SiH2Cl adsorbed on Si-terminated tetragonal MoSi2(112) precovered with 1.8 C6H6 per nm², lateral cell area: 1.65 nm² | rev-vdW-DF2 | nearest-neighbour distance from adsorbate Si to surface Si 2.36 Å | internal Si-H bond length of the adsorbate 1.50 Å | internal Si-Cl bond length of the adsorbate 2.10 Å
SiH2I on the Si-terminated (110) surface of Mo3Si precovered with 5.9 I/nm², lateral cell area: 1.35 nm² | rev-vdW-DF2 | nearest-neighbour distance from adsorbate Si to surface Si 2.31 Å | shortest Si–Mo bond length between adsorbate and surface 2.77 Å | shortest H–Mo bond length between adsorbate and surface 1.89 Å | longest Si-H bond length in the adsorbate 1.61 Å | internal Si-I bond length of the adsorbate 2.48 Å
SiHCl2(ads) on Si-terminated t-WSi2(112) (O precoverage = 14.5 nm⁻²), lateral cell area: 1.24 nm² | rev-vdW-DF2 (remark: the surface itself rearranges; the layer rearranges into a higher form than its reference, and a lower one may exist; an adsorbed state may be short-lived; the layer has a lower arrangement that the search missed; may include a further rebuilding of the surface) | nearest-neighbour distance from adsorbate Si to surface Si 2.43 Å | shortest Cl–Si bond length between adsorbate and surface 2.51 Å | longest Cl-Si bond length in the adsorbate 2.20 Å | internal Si-H bond length of the adsorbate 1.49 Å
SiH3SiH2 adsorbed on the CO-precovered (8.6 nm⁻²), Ni/Si-terminated NiSi(111) surface, lateral cell area: 1.16 nm² | rev-vdW-DF2 (remark: the surface itself rearranges; the layer rearranges into a higher form than its reference, and a lower one may exist) | nearest-neighbour distance from adsorbate Si to surface Si 2.41 Å | longest Si-H bond length in the adsorbate 1.50 Å | adsorbate Si–Si bond length 2.36 Å